Computed values

formula  symmetry  system  method  result  observed
Ga2Se3  No. 12  -  HSE06+D3(BJ)  calculated minimum vertical band gap 2.046 eV; harmonic average of the effective mass of holes over crystal directions 0.554 m₀  Ga2Se3 (α, sphalerite, F-43m): smallest direct gap 2.1 eV
Pb3Sn2SeTe4  No. 139  (001) facet, 15.8 Å slab  HSE06  calculated minimum vertical band gap 0.690 eV  -
CrS2  No. 160  freestanding sheet, 4L  r2SCAN+D3(BJ)  calculated minimum vertical band gap 0.841 eV  -
SrScCuTe3  No. 11  (010) facet, 6.3 Å slab  HSE06  calculated minimum vertical band gap 1.279 eV  -
RbSnCl2I  No. 2  -  HSE06  calculated minimum vertical band gap 2.653 eV  -
Ba2NH  P-3m1  (11-20) surface, 9.6 Å film  MS1  calculated minimum vertical band gap 0.721 eV  -
Ba2CaTeO6  -  (110) slab, approx. thickness 12 Å, S instead of the outermost O  HISS+SOC  calculated minimum vertical band gap 2.634 eV  -
LaBr3  -  (0001) slab, approx. thickness 11 Å, I instead of the outermost Br  HSEsol  calculated minimum vertical band gap 3.893 eV  -
LaSe2  No. 14  (001) facet, 8.4 Å slab  GGA-PBEsol  calculated minimum vertical band gap 1.244 eV  -
SbSeCl  P21/m  sheet, 1 layer  HSE06+D3(BJ)  calculated minimum vertical band gap 2.056 eV; harmonic average of the effective mass of holes over crystal directions 0.838 m₀  -
CsOsNO3  No. 62  (010) facet, 3.6 Å slab  HSE06  calculated minimum vertical band gap 4.699 eV  -
Sr2SeBr2  No. 166  freestanding sheet, 2L  rVV10  calculated minimum vertical band gap 3.454 eV  -